TM run on WMgSe4 (No. 13) finished: volume = 23 Å³/atom
r²SCAN+D3(BJ) run on CuC2N2O2 (No. 2) (remark: not the ground state) finished: volume = 12 Å³/atom
r²SCAN+D3(BJ)-ATM run on Lu2BaS4 (No. 227) finished: computed smallest valence-to-conduction band gap at the same k-point = 3.047 eV
GGA-PBEsol run on ZnPdZrMg (No. 216) finished: wavenumber of the lowest-lying optical phonon at the Brillouin zone centre (negative if imaginary) = 107.2 cm^-1, electron-phonon coupling strength λ = 0.335, electron mean free path at room temperature = 6.329 nm